First-principles data

At the r2SCAN level, an extra Ca atom in organosilicate glass (SiCOH) whose bridges are one-quarter CH$_2$ (in charge state +1, E$_F$ = (E$_{VBM}$ + E$_{CBM}$)/2, averaged over the most favourable site per cell) (remark: not checked against measurements; the glass is a bond-switching model) shows a dissolution energy relative to bulk Ca of 0.05 eV and an insertion energy relative to an isolated Ca atom of -2.06 eV.